DFT results

We ran HSE on CuIn3Sb2Te2 [P-4m2] and found that its calculated E_g is 0.56 eV.